Simulation summary

Formula; Case; Functional; Density of electronic states g(E) within roughly 0.4 eV on either side of the Fermi level [states/eV per atom]
rutile-type ruthenium(IV) oxide; neutral H interstitial defect (H_i), 24-atom cell; PBE; 0.591